DFT results

When (Zn, Nb) co-doped CaTiO3 perovskite (1 Zn and 2 Nb on Ti sites per 8 f.u.) (most stable configuration found, fully relaxed, P1 symmetry, pseudocubic a ≤ b ≤ c) is calculated with DFT-PBEsol (remark: the same calculation in PBEsol on the r2SCAN+rVV10 structure missed its lab check), the electronic dielectric constant along a is 5.77, the ε_∞ along b is 5.79 and the ε^∞_cc is 5.69.
When H diffusion along the Ir Σ5(001) twist GB (fcc) is calculated with DFT-PBEsol (remark: the same calculation in r2SCAN missed its lab check), the energy of the segregated solute minus that at its most stable site in bulk Ir is -0.63 eV.